First-principles data

At the r2SCAN-L level, P on the O site (next to 2 Cu) in Ca2CuO3 (dicalcium cuprate) in Immm (substitution level 1/15) (remark: doubtful: it includes the strain energy of another functional's geometry) shows a substitutional energy of 5.80 eV.
At the hybrid DFT (HSE06) level, Cr on the Al site in A15 AlMo3 (substitution level 1/8) (remark: doubtful: it includes the strain energy of another functional's geometry) shows a substitutional energy of 2.39 eV.